First-principles data

Mn2Fe7Si3 [Cmcm, #63] by r²SCAN => magnetic moment 1.88 μB/atom
InHf2S4 [P2/m, #10] by r²SCAN+rVV10 => magnetic moment 0.00 μB/atom
CsHf6O11N [C2/c] by r²SCAN => magnetic moment 0.00 μB/atom
SnB6 [P3m1, #156] by r²SCAN => magnetic moment 0.00 μB/atom
NaMgAlB26C6N20 [P312] by r²SCAN => magnetic moment 0.00 μB/atom
BaRh8Ga6Bi2 [P4/nmm] by r²SCAN => magnetic moment 0.00 μB/atom
LaAl3Te6 [P4/ncc, #130] by r²SCAN+rVV10 => magnetic moment 0.00 μB/atom
Ba2Ta2O7 [Fd-3m, #227] by r²SCAN => magnetic moment 0.00 μB/atom
MoCuIn26P26 [R3m, #160] by r²SCAN+rVV10 => magnetic moment 0.00 μB/atom
Re3B4 [Cmcm, #63] by r²SCAN => magnetic moment 0.00 μB/atom
MgMoN2 [P6_3/mmc, #194] by HSE06 => magnetic moment 0.00 μB/atom
Ni13FeO14 [P-1, #2] by r²SCAN+U => magnetic moment 0.00 μB/atom